HfWSbP (Imm2, #44) (-1.2% equibiaxial strain in (001)) was studied in DFT-PBEsol (remark: doubtful), where its average Fermi velocity equals 4.524 10⁵ m/s. An isolated sheet of Sc$_2$Pb$_2$S$_5$ was studied in hybrid DFT (HSE06), where its calculated lowest direct bandgap equals 2.101 eV. Co5Ag6Au (P3m1) was studied in DFT-PBE, where its V/N equals 15.1 Å³ per atom. ordered Ga$_{0.75}$Al$_{0.25}$N (Pm, #6) was studied in GFN1-xTB (tight binding), where its V/N equals 12.8 Å³ per atom. ordered CdS$_{0.5}$Te$_{0.5}$ (P3m1, #156) (+1.5% equibiaxial strain in (0001)) was studied in DFT-PBEsol, where its strain perpendicular to the (0001) plane equals -1.278 %. TaNb$_2$CN$_2$ (P3m1, #156) was studied in MACE-MPA-0 (machine-learned potential), where its elastic tensor component C$_{44}$ equals 81.50 GPa, its polycrystalline Poisson's ratio ν (Hill average) equals 0.333, its polycrystalline longitudinal sound velocity equals 7.108 km s⁻¹, its v$_t$ (polycrystal) equals 3.557 km s⁻¹ and its Debye temperature derived from elastic moduli equals 531.3 K. Within DFT (r2SCAN), ZrAgZnC$_2$ (I$\bar{4}$m2, #119) (-0.8% equibiaxial strain in (001)) is found to have a calculated bandgap energy of 0.00 eV. high-temperature Ru$_2$Ge$_3$ (+0.75% equibiaxial strain in (001)) was studied in DFT (r2SCAN), where its strain perpendicular to the (001) plane equals -0.636 %. ordered Na$_{0.5}$Li$_{0.5}$NbO$_3$ (R3, #146) (+2% equibiaxial strain in (0001)) was studied in PBE0@PBE, where its calculated lowest direct bandgap equals 5.684 eV. Within DFT (LDA), NaHS (P2$_1$/m, #11) is found to have a calculated lowest direct bandgap of 2.960 eV. half-Heusler LiAuSb (ε_[110] = -1.5%, uniaxial) was studied in DFT-PBE, where its N(E$_F$) equals 0.434 states/eV per atom, its average Fermi velocity equals 7.822 10⁵ m/s, its energy difference ΔE with respect to the unstrained lattice equals 0.220 meV/atom and its σ (uniaxial, tension positive) equals -0.127 GPa. NaPt$_2$S$_3$ (R$\bar{3}$m, #166) was studied in DFT (r2SCAN) (remark: doubtful: it includes the strain energy of another functional's geometry), where its formation energy per atom equals -0.75 eV per atom.